DFT-PBEsol predicts that a (100) slab of BaAg2Ge2 (thickness t ≈ 9 Å) (remark: doubtful) has a density of states within about 0.2 eV of the Fermi level of 0.432 states/eV per atom.
hybrid DFT (HSE06) predicts that Ta2WSi2 [P4/mbm] has a density of states within about 0.2 eV of the Fermi level of 0.395 states/eV per atom.